PtV$_{2}$Se$_{6}$ in #12 was studied in r2SCAN+rVV10, where its layer thickness between outermost atomic planes equals 3.77 Å, its centre-to-centre layer separation in the crystal equals 6.11 Å and its nearest atom-pair distance across the interlayer gap equals 3.51 Å.
MgS$_{2}$O$_{6}$F$_{2}$ in #147 was studied in r2SCAN+rVV10, where its layer thickness between outermost atomic planes equals 6.18 Å, its layer strain upon isolation from the bulk equals -0.6 %, its centre-to-centre layer separation in the crystal equals 6.52 Å and its nearest atom-pair distance across the interlayer gap equals 2.93 Å.
C$_{9}$H$_{8}$MnO$_{6}$ in #4 was studied in r2SCAN+rVV10, where its layer thickness between outermost atomic planes equals 12.20 Å, its centre-to-centre layer separation in the crystal equals 9.57 Å and its nearest atom-pair distance across the interlayer gap equals 2.25 Å.
RhHfTe4 in P2/m was studied in r2SCAN+rVV10, where its layer thickness between outermost atomic planes equals 3.59 Å, its centre-to-centre layer separation in the crystal equals 6.85 Å and its nearest atom-pair distance across the interlayer gap equals 4.04 Å.
Within r2SCAN+rVV10, AgPuI$_{4}$ in #10 is found to have a layer thickness between outermost atomic planes of 3.80 Å, a centre-to-centre layer separation in the crystal of 6.98 Å and a nearest atom-pair distance across the interlayer gap of 4.16 Å.
CaCdSbI in #166 was studied in r2SCAN+rVV10, where its layer thickness between outermost atomic planes equals 11.05 Å, its layer strain upon isolation from the bulk equals 0.0 %, its centre-to-centre layer separation in the crystal equals 14.44 Å and its nearest atom-pair distance across the interlayer gap equals 4.32 Å.
Ta$_{2}$PdS$_{6}$ in #12 was studied in r2SCAN+rVV10, where its layer thickness between outermost atomic planes equals 3.63 Å, its centre-to-centre layer separation in the crystal equals 5.85 Å and its nearest atom-pair distance across the interlayer gap equals 3.40 Å.
Within r2SCAN+rVV10, As$_{2}$O$_{3}$ in #4 (layer: kind 2 of 2) is found to have a layer thickness between outermost atomic planes of 2.11 Å, a centre-to-centre layer separation in the crystal of 4.35 Å and a nearest atom-pair distance across the interlayer gap of 2.77 Å.
Within r2SCAN+rVV10, PdGeS$_{3}$ in #36 is found to have a layer thickness between outermost atomic planes of 8.39 Å, a centre-to-centre layer separation in the crystal of 10.36 Å and a nearest atom-pair distance across the interlayer gap of 3.64 Å.
Within r2SCAN+rVV10, CaB$_{2}$N$_{2}$H$_{10}$ in #5 is found to have a layer thickness between outermost atomic planes of 5.33 Å, a centre-to-centre layer separation in the crystal of 6.30 Å and a nearest atom-pair distance across the interlayer gap of 2.24 Å.
CoAu$_{2}$F$_{8}$ in #12 was studied in r2SCAN+U+rVV10, where its layer thickness between outermost atomic planes equals 2.87 Å, its centre-to-centre layer separation in the crystal equals 4.95 Å and its nearest atom-pair distance across the interlayer gap equals 2.61 Å.
NaTl$_{2}$F$_{3}$ in #71 was studied in r2SCAN+rVV10, where its layer thickness between outermost atomic planes equals 4.13 Å, its centre-to-centre layer separation in the crystal equals 6.13 Å and its nearest atom-pair distance across the interlayer gap equals 3.17 Å.